Computed values

[r2SCAN-D4//ωB97X-D3(BJ)] gaseous Co(CO)2(NO)(SMe2), name: dicarbonyl(dimethyl sulfide)(nitrosyl)cobalt (remark: not checked against measurements; an electronic state is unsure): vertical photodetachment energy of the anion (loosely associated fragments) = 2.43 eV
[B2GP-PLYP-D3(BJ)//ωB97X-D3(BJ)] gaseous Cu(MeCp)2, name: bis(methylcyclopentadienyl)copper (remark: not checked against measurements; the double hybrid and the other functionals disagree; an electronic state is unsure): vertical detachment energy (VDE) of the anion = 3.68 eV
[ωB97M-V//ωB97X-D3(BJ)] gaseous Fe(CO)4(N2), name: tetracarbonyl(dinitrogen)iron (remark: not checked against measurements): vertical photodetachment energy of the anion (loosely associated fragments) = 2.65 eV
[CCSD(T)//ωB97X-D3(BJ)] gaseous ZrF4(NH3), name: amminetetrafluorozirconium (remark: not checked against measurements; the ion is at best metastable): vertical detachment energy (VDE) of the anion = 0.85 eV
[r2SCAN-D4//ωB97X-D3(BJ)] gaseous MoCl2(NCMe)2, name: bis(acetonitrile)dichloromolybdenum (remark: not checked against measurements): vertical detachment energy of the rearranged anion = 2.89 eV
[ωB97M-V//ωB97X-D3(BJ)] gaseous Fe(CO)3(NCMe), name: (acetonitrile)tricarbonyliron (remark: not checked against measurements; the double hybrid and the other functionals disagree): vertical detachment energy of the rearranged anion = 2.18 eV